- interstitial O at the asymmetric 40.5° grain boundary (5 -14 3)/(-5 -13 6) (Σ23) in bcc Mo, site ranked 3 of 86 from the most stable by a learned potential, 0.66 solute atoms per nm²: RPBE (remark: not checked against measurements) segregation energy from its most stable site in bulk Mo (negative if bound) -2.31 eV